Crystal	Space group	System	Method	Remark	Result	experiment
BeO	P4$_{2}$/mnm	-	r²SCAN	-	compression modulus 209 GPa	BeO (P63mc): bulk modulus = 224 GPa (polycrystal, 293 K)
Ba$_{2}$Ca$_{2}$As$_{2}$O	I4/mmm	-	SCAN	-	directionally averaged hole effective mass (harmonic mean) 0.298 m_0	-
Nb$_{5}$Mo$_{3}$	P4/mmm	+1% biaxial strain in the (100) plane	r²SCAN+D3(BJ)-ATM	-	cell volume per atom 17.1 Å3/atom	-
La$_{3}$AuGa$_{2}$	P4/mmm	-	PET-OMat-S (machine-learned potential)	-	formation energy -0.64 eV/atom	-
IrRh	P-6m2	-	GGA-PBEsol	without LO-TO splitting	highest optical phonon frequency at Γ 231 1/cm	-
TaNbMoP3	R3	-	PET-MAD-S 1.6 (machine-learned potential)	-	elastic tensor component C$_{44}$ 155.9 GPa; Voigt-Reuss-Hill Poisson ratio ν$_{VRH}$ 0.230; polycrystalline longitudinal elastic wave velocity v$_{l}$ 6.257 km s⁻¹; aggregate shear-wave velocity V$_{S}$ 3.706 km s⁻¹; Debye temperature derived from elastic moduli 491.9 K	-
CoSnCl$_{4}$F$_{2}$	P-1	-	GGA-PBEsol	-	cell volume per atom 20.1 Å3/atom	-
HfZnGa2	P4/mmm	on the lattice of TiZnGa2	AM05	-	theoretical band gap 0.00 eV	-
Na$_{4}$RaP$_{2}$	R-3m	-3% uniaxial strain along [1-100]	HSE	-	mean lateral strain ε$_{lat}$ 0.762 %	-
CaZn$_{2}$P$_{2}$	P-3m1	-	PBEsol on HSE06 bands + spin-orbit coupling	-	isotropic average of the electron mobility at T = 300 K 136.1 cm2/V·s; electron mobility in the ab plane at 300 K 181.9 cm2/V·s; electron mobility along the c axis at 300 K 44.35 cm2/V·s; isotropically averaged hole mobility (T = 300 K) 191.6 cm2/V·s; hole mobility in the ab plane at 300 K 228.7 cm2/V·s; hole mobility μ$_{h}$ along [001] at 300 K 117.2 cm2/V·s	-
4H-Ge	P63/mmc	-2.4% uniaxial strain along [11-20]	GFN1-xTB (tight binding)	-	theoretical band gap 0.00 eV	-
Zr$_{4}$C$_{5}$	I4/m	on the lattice of Ti4C5	r²SCAN	-	electronic DOS in a window of about ±0.2 eV centered on the Fermi energy 0.318 states/eV per atom	-